1. AlIn₃Ge₄O₁₄ [R-3m]: HSE06 hybrid DFT density 6.610 g/cm³, mean distance to the nearest neighbour 1.908 Å, lattice constant a 6.805 Å, lattice constant c 16.65 Å, mean distance from In to its 2 nearest neighbours 2.167 Å, mean distance from Al to its 2 nearest neighbours 1.859 Å
2. tavorite FeSO₄F [C2/c], Cl on the O site (site 1 of 2), substituted fraction x = 1/16: GGA-PBEsol (remark: not the ground state) net spin moment of the cell 19 μB, largest spin moment on one atom 3.868 μB
3. PtSTe [Pm], P on the Te site (site 1 of 4), substituted fraction x = 1/8: rVV10 density of states within about 0.4 eV of the Fermi level 0.326 states/eV per atom
4. MoCr₂ [Fd-3m], Co on the Cr site, substituted fraction x = 1/16: r2SCAN-L density of states within about 0.4 eV of the Fermi level 1.337 states/eV per atom
5. Zn₇S₃Se₄ [R3m], Cl on the Se site (site 2 of 4), substituted fraction x = 1/12: HSE06 hybrid DFT (remark: doubtful: it includes the strain energy of another functional's geometry) substitution energy 1.78 eV
6. Gd2ZnO4 [C2/m], Ag substituting for Zn, 1 in 4: GGA-PBEsol substitution energy 2.95 eV
7. LaCuHf₂N₄ [Cmcm]: r2SCAN meta-GGA calculated band gap 0.43 eV
8. MnP-type PtSi, Sn on the Pt site, substituted fraction x = 1/16: HSE06 hybrid DFT density of states within about 0.4 eV of the Fermi level 0.228 states/eV per atom